DFT (r2SCAN) gives P on O's site in monoclinic HfO2 (space group P21/c) (on the O site with 3 Hf neighbours at a mean 2.08 Å, net spin 0 μB at charge +1 and 1 μB at charge 0) (remark: it has rearranged away from the named sites; a lower electronic state was found; one charge is never the lowest (negative U); the host also self-traps holes; such energies were too low in their lab check) a vertical emission energy if radiative (hole capture at charge 0) of 0.86 eV and a vertical photoionization energy (hole release from charge +1) of 4.55 eV. HISS predicts that Mn on La's site in hexagonal La2O3 (space group P-3m1) (net spin 3 μB at charge +1 and 4 μB at charge 0, in a metastable form at charge +1) (remark: one charge is never the lowest (negative U); may be a broken-symmetry spin state; such values missed their lab check) has a vertical emission energy if radiative (electron capture at charge +1) of 3.47 eV and a vertical photoionization energy (electron release from charge 0) of 5.81 eV. DFT (r2SCAN) gives an interstitial oxygen atom in β-silicon nitride (total spin moment of 1 μB in the +1 charge state and 0 μB in the 0 charge state, with a metastable structure in the 0 charge state) (remark: such energies were too low in their lab check) a vertical emission energy if radiative (electron capture at charge +1) of 3.78 eV and a vertical photoionization energy (hole release from charge +1) of 1.21 eV. HISS gives a missing gallium atom in monoclinic gallium(III) oxide (4-fold O-coordinated Ga site, mean distance 1.84 Å, total magnetic moment 1 μB for q = 0 and 2 μB for q = -1, metastable configuration for q = 0) (remark: one charge is never the lowest (negative U); may be a broken-symmetry spin state; such values missed their lab check) a vertical emission energy if radiative (electron capture at charge 0) of 2.05 eV and a vertical photoionization energy (electron release from charge -1) of 5.05 eV. HISS predicts that an interstitial rhodium atom in corundum (aluminum oxide) (spin-polarized, total moment 1 μB at charge state 0 and 0 μB at charge state -1) (remark: such values missed their lab check) has a vertical emission energy if radiative (electron capture at charge 0) of 0.71 eV, a vertical photoionization energy (electron release from charge -1) of 4.83 eV, a vertical emission energy if radiative (hole capture at charge -1) of 4.61 eV and a vertical photoionization energy (hole release from charge 0) of 8.74 eV. DFT (r2SCAN) gives a palladium-for-silicon substitution in alpha-quartz silica (total spin moment of 2 μB in the 0 charge state and 1 μB in the -1 charge state, with a metastable structure in the 0 charge state) (remark: a lower state was found; such energies were too low in their lab check) a vertical emission energy if radiative (electron capture at charge 0) of 3.39 eV, a vertical photoionization energy (electron release from charge -1) of 5.27 eV, a vertical emission energy if radiative (hole capture at charge -1) of 1.34 eV and a vertical photoionization energy (hole release from charge 0) of 3.22 eV. HISS predicts that Cu on Si's site in diamond cubic Si (space group Fd-3m) (net spin 1 μB at charge 0 and 0 μB at charge -1) (remark: the spin is unsure; a lower electronic state was found; such values missed their lab check) has a vertical emission energy if radiative (electron capture at charge 0) of 0.28 eV, a vertical photoionization energy (electron release from charge -1) of 0.97 eV, a vertical emission energy if radiative (hole capture at charge -1) of 0.45 eV and a vertical photoionization energy (hole release from charge 0) of 1.14 eV. DD-r2SCAN predicts that Ag on Ga's site in InGaZnO4 (space group P2/m) (with its cations ordered, net spin 0 μB at charge 0 and 1 μB at charge -1) (remark: such values missed their lab check) has a vertical emission energy if radiative (electron capture at charge 0) of 1.17 eV, a vertical photoionization energy (electron release from charge -1) of 3.12 eV, a vertical emission energy if radiative (hole capture at charge -1) of 0.96 eV and a vertical photoionization energy (hole release from charge 0) of 2.92 eV. hybrid DFT (HSE06) predicts that interstitial Mo in 4H-SiC (space group P63mc) (net spin 2 μB at charge +2 and 1 μB at charge +1) (remark: the spin is unsure; such energies were too low in their lab check) has a vertical emission energy if radiative (electron capture at charge +2) of 1.96 eV, a vertical photoionization energy (electron release from charge +1) of 2.56 eV, a vertical emission energy if radiative (hole capture at charge +1) of 0.58 eV and a vertical photoionization energy (hole release from charge +2) of 1.18 eV. hybrid DFT (HSE06) predicts that a chromium-for-gallium substitution in wurtzite gallium nitride (space group P6$_3$mc, No. 186) (spin-polarized, total moment 2 μB at charge state +1 and 3 μB at charge state 0) (remark: such energies were too low in their lab check) has a vertical emission energy if radiative (electron capture at charge +1) of 0.42 eV, a vertical photoionization energy (electron release from charge 0) of 1.95 eV, a vertical emission energy if radiative (hole capture at charge 0) of 1.26 eV and a vertical photoionization energy (hole release from charge +1) of 2.80 eV. DD-r2SCAN predicts that a rhodium-for-zirconium substitution in baddeleyite (zirconium dioxide) (spin-polarized, total moment 0 μB at charge state -1 and 1 μB at charge state -2) (remark: one charge is never the lowest (negative U); the host also self-traps holes; such values missed their lab check) has a vertical emission energy if radiative (hole capture at charge -2) of 2.90 eV and a vertical photoionization energy (hole release from charge -1) of 5.57 eV. HISS predicts that a cadmium-for-aluminum substitution in 2H-aluminum nitride (spin-polarized, total moment 2 μB at charge state +1 and 1 μB at charge state 0) (remark: such values missed their lab check) has a vertical emission energy if radiative (electron capture at charge +1) of 5.24 eV, a vertical photoionization energy (electron release from charge 0) of 6.55 eV, a vertical emission energy if radiative (hole capture at charge 0) of 0.06 eV and a vertical photoionization energy (hole release from charge +1) of 1.38 eV.